MgSb2TiS6 [R3] by vdW-DF-cx → electron effective mass 1.22 m_e
half-Heusler HfPtGe [F-43m] by DFT (PBE) (remark: doubtful) → electron effective mass 0.27 m_e